[rVV10] Hf2VS3Se3 (P3m1, trigonal), using the VPt2S3Se3 cell parameters (remark: without LO-TO splitting): highest-frequency Γ mode without LO–TO splitting = 349 cm-1
[vdW-DF-cx] ScInN2 (R3m): mean atomic volume = 15 Å3/atom